With HSE06, we obtain for CeRb2O3 (space group C2/m, monoclinic) an E_form of -2.34 eV atom⁻¹.
Calculations on MgGa2SiN4 (space group Pmn21) with r²SCAN yield an E_form of -1.00 eV atom⁻¹.
With r²SCAN, we obtain for Fe4YB (space group P6/mmm, hexagonal) an E_form of -0.16 eV atom⁻¹.
When Zn3O(SO4)2 (phase not stated) is measured, the formation enthalpy is -2320.4 kJ/mol (298 K). Calculations on Zn3O(SO4)2 (zinc oxysulfate) (space group P21/m, monoclinic) with r²SCAN yield an E_form of -1.57 eV atom⁻¹.
Calculations on Sn4Ba3P6 (space group P21/m, monoclinic) with r²SCAN yield an E_form of -0.67 eV atom⁻¹.
Calculations on Ni12TbB6 (space group R-3m, rhombohedral) with r²SCAN yield an E_form of -0.40 eV atom⁻¹.
With r²SCAN, we obtain for double perovskite TaHoEu2O6 an E_form of -3.46 eV atom⁻¹.
With r²SCAN, we obtain for Ti3ZnC2 (space group P63/mmc) an E_form of -0.78 eV atom⁻¹.
With r²SCAN, we obtain for Rh2As (space group Fm-3m) an E_form of -0.53 eV atom⁻¹.
With r²SCAN, we obtain for Cs2Te2 (space group Pbam, orthorhombic) an E_form of -1.08 eV atom⁻¹.
With HSE06, we obtain for Ca2BiMnO6 (space group P21/c) an E_form of -2.00 eV atom⁻¹.
With r²SCAN, we obtain for La2CoH6 (space group Fm-3m) an E_form of -0.56 eV atom⁻¹.
Calculations on CuCaP (space group P63/mmc, hexagonal) with r²SCAN yield an E_form of -1.00 eV atom⁻¹.
Calculations on Ta2SeS2 (space group P21/m) with r²SCAN yield an E_form of -1.07 eV atom⁻¹.
Calculations on Rb4As2S5 (space group Cc, monoclinic) with r2SCANh yield an E_form of -0.99 eV atom⁻¹.
Calculations on ScRhSe (space group F-43m) with r²SCAN yield an E_form of -1.17 eV atom⁻¹.
With r²SCAN, we obtain for Pt6FeMg (space group Fm-3m, cubic) an E_form of -0.47 eV atom⁻¹.
Calculations on ordered Sc0.25Al0.75N (space group Amm2, orthorhombic) with r²SCAN yield an E_form of -1.57 eV atom⁻¹.
Calculations on Ni6AlGe (space group P4/mmm) with r²SCAN yield an E_form of -0.34 eV atom⁻¹.
Calculations on AlZnPS (space group R3m, rhombohedral) with r²SCAN yield an E_form of -0.87 eV atom⁻¹.
With r²SCAN, we obtain for Ga3Mn (space group Pm-3m, cubic) an E_form of -0.04 eV atom⁻¹.
Calculations on PON9 (space group P21/c, monoclinic) with HSE06+D3 yield an E_form of 0.30 eV atom⁻¹.
With r²SCAN, we obtain for Mg3SbN (space group Pm-3m, cubic) an E_form of -0.76 eV atom⁻¹.
Calculations on CuSrO2 (space group Cmcm, orthorhombic) with r2SCAN+U+rVV10 yield an E_form of -2.00 eV atom⁻¹.
With r²SCAN, we obtain for CoNi5S8 (space group F-43m, cubic) an E_form of -0.49 eV atom⁻¹.
With HSE06, we obtain for MnSb4O12 (space group P1, triclinic) an E_form of -1.27 eV atom⁻¹.
Calculations on Sn2BeZnN4 (space group I-4, tetragonal) with r²SCAN yield an E_form of -0.24 eV atom⁻¹.
Calculations on Ta5N6 (space group P63/mcm, hexagonal) with r²SCAN yield an E_form of -1.31 eV atom⁻¹.
Calculations on Ga2Rh2Ce3 (space group Pbcm, orthorhombic) with r²SCAN yield an E_form of -0.79 eV atom⁻¹.
With r²SCAN, we obtain for Au8Nb (space group I4/mmm, tetragonal) an E_form of 0.02 eV atom⁻¹.
Calculations on TaZr3Se8 (space group R-3m, rhombohedral) with r2SCAN+rVV10 yield an E_form of -1.38 eV atom⁻¹.
With r²SCAN, we obtain for Mg5Ca (space group P-62m, hexagonal) an E_form of -0.02 eV atom⁻¹.